optB88-vdW predicts that TiSbP3 in Pm (remark: doubtful: it includes the strain energy of another functional's geometry) has an enthalpy of mixing ΔH_mix from the Cmmm end members TiP₄ and TiSb₄ of 71.36 meV/atom.